DFT results

We ran r²SCAN ΔSCF on r²SCAN+rVV10 geometries on a C atom (in a molecule with no bond to the surface; bonded to 3 H and Si; one of 6 alike) of intact adsorbed SiMe3(NHSiMe3) on hydroxylated α-cristobalite SiO₂(101) (single silanols, 4.9 OH/nm²) (adsorbed at a surface density of 0.61 × 10¹⁴ per cm²) (remark: its lab check passed, but had no case like this) and found that its core-level C 1s binding energy (from the vacuum level of the adsorbate-free surface, calibrated to one measured line) is 289.44 eV.